DFT results

bilayer of α-In2Se3-type In2S3 (fourfold side down) on α-In2Se3-type In2S3 (fourfold side up) midway between AcBbA BcCaB and AcBbA CaAbC stacking, at +2% biaxial strain, sites lettered from the bottom, anions in capitals by DFT-LDA (remark: not checked against measurements; a layer's own planes slip at some shifts, so it may keep its form only by symmetry) → relative energy (AcBbA BcCaB stacking taken as zero) 25.13 meV per unit cell, distance from the top atomic plane of the lower layer to the bottom atomic plane of the upper layer 2.951 Å